First-principles data

Task: estimate the r2SCAN meta-GGA result for the rhombohedral AlCu4Pt3(11-20) surface (R3m, #160) (4.1 Å film).
Answer: theoretical band gap Eg 0.00 eV

Q: What does DFT-LDA give for the trigonal IrPt2(10-10) surface (P-3m1, #164) (21.5 Å film)?
A: The theoretical band gap Eg is 0.00 eV.

Q: What does HSE06 hybrid DFT give for triclinic AgO4Ru (P-1, #2)?
A: The theoretical band gap Eg is 0.00 eV.

Q: What does HSE06 hybrid DFT give for the rhombohedral Al4CuIr2(10-11) surface (R-3m, #166) (10.8 Å film)?
A: The theoretical band gap Eg is 0.00 eV.

Task: estimate the DFT (PBEsol) result for tetragonal Bi2O2Te (I4/mmm, #139).
Answer: theoretical band gap Eg 0.00 eV

Q: What does HISS+SOC give for the trigonal Ba2SnTe3(11-20) surface (P-3m1, #164) (4.8 Å film)?
A: The theoretical band gap Eg is 2.38 eV.

Q: What does LAK give for the (0001) surface of β-Ge3N4 (P63/m) (7.7 Å film)?
A: The theoretical band gap Eg is 1.48 eV.

Task: estimate the HSE06 hybrid DFT result for the rhombohedral AgCuF6(10-10) surface (R-3, #148) (6.1 Å film).
Answer: theoretical band gap Eg 1.50 eV